crystal	space group	system	functional	remark	result
tetragonal Ru2IrNi2Al5	P4mm	ε_[100] = +1.5%, uniaxial	r²SCAN	-	e-ph coupling constant 0.262; electron mean free path λ (300 K) 13.48 nm
orthorhombic HfSi	Cmcm	in the unit cell of TiSi	r²SCAN	-	e-ph coupling constant 0.139; electron mean free path λ (300 K) 29.46 nm
HfAg2In	Fm-3m	-	r²SCAN	doubtful: two programs disagree under PBEsol	e-ph coupling constant 0.380
orthorhombic TiTa2Ru	Immm	-	r²SCAN	-	e-ph coupling constant 0.260; electron mean free path λ (300 K) 12.37 nm